First-principles data

At the PET-OMat-S (machine-learned potential) level, GaSc2YN4 (Cmmm) (-1.6% (001) biaxial strain) (remark: without LO-TO splitting) shows a highest zone-center phonon frequency of 615 cm-1.

According to HSE06+BSE, h-BN (P63/mmc) (at 2 GPa) has a binding energy of the lowest direct exciton of 0.676 eV, an energy of the lowest bright exciton of 5.274 eV and a refractive index at 589 nm with excitons of 2.208. Measurements on BN (hBN, P63/mmc) at ambient pressure find an exciton binding energy of 149 meV (single crystal, optical absorption and cathodoluminescence). Measurements on BN (hexagonal, P63/mmc) at ambient pressure find a refractive index of 1.8.

According to GGA-PBEsol, SnCuZr (P-6m2) (remark: doubtful) has a phonon-limited resistivity at 300 K of 104.7 μΩ cm.

At the MVS level, MoLi3O3F3 (R3) shows a calculated smallest direct gap of 4.759 eV.

According to optB88-vdW, TiGe3O8 (C222) has an energy of mixing from TiO2 and GeO2 in the I41/amd structure of 10.55 meV/atom.

At the DD-RSH-CAM level, TiNBr (R-3m) (uniaxially strained by -3% along [11-20]) shows a calculated band gap of 1.74 eV.

According to r²SCAN+D3(BJ)-ATM, Ti3ZrN4O2 (Amm2) has a static dielectric constant of 24.9.

According to M05, ZrMg2S3O (Cm) has a calculated band gap of 4.03 eV.

According to GGA-PBEsol, Fe4SiGe3 (Im-3m) has a formation energy of -0.21 eV/atom.

At the HSEsol level, YLaCd4 (F-43m) shows a calculated band gap of 0.00 eV.

According to GGA-PBEsol, AlGaNAs (R3m) has a volume of 16.3 Å³/atom.

At the PBEsol+SOC level, Pd7Fe (Fm-3m) shows a density of states within about 0.2 eV of the Fermi level of 1.367 states/eV per atom, a largest spin moment on one atom of 3.323 μB and a largest orbital moment on one atom, in size of 0.080 μB.

At the PET-OMAD-S+D3(BJ) (machine-learned potential) level, Be4Li2NaKP4 (C2/m) shows a bulk modulus of 58 GPa.

According to SOGGA, Al3InN2As2 (P3m1) has a formation energy of -0.25 eV/atom.

At the r²SCAN level, NaNO2 (Imm2) shows a formation energy of -0.96 eV/atom. When NaNO2 (Imm2) is measured, the formation enthalpy is -358.65 kJ/mol (298 K).

According to optB88-vdW, NiVBaP2 (I-4m2) (+0.8% (110) biaxial strain) has a net magnetic moment of 0.19 μB/atom.